| Crystal | Symmetry | Theory | Result |
|---|---|---|---|
| RhAuSn4 | Pbam | r2SCAN | 4d-projected electron count per Rh site in the occupied bands 8.5; occupied Rh 4d band centre relative to EF -2.43 eV; 5d-projected electron count per Au site in the occupied bands 9.6; occupied Au 5d band centre relative to EF -5.32 eV; 5s-projected electron count per Sn site in the occupied bands 1.5; occupied Sn 5s band centre relative to EF -7.23 eV |
| ScMg4Cu5 | P4/mmm | r2SCAN | 3d-projected electron count per Sc site in the occupied bands 2.0; occupied Sc 3d band centre relative to EF -1.92 eV; 3d-projected electron count per Cu site in the occupied bands 9.8; occupied Cu 3d band centre relative to EF -3.19 eV |